Computed values

Compound  Space group  System  Theory  Formation energy [eV]
Sr2Pt3Sn  R-3m  neutral H interstitial, 24-atom cell, from the pure elements  r2SCAN  -0.03